{"compound": "IrGa₃Mg₂O₈", "space_group": "R3̄m", "method": "DFT (r2SCAN)", "density [g/cm³]": 6.44, "cohesive energy [eV/atom]": 5.09}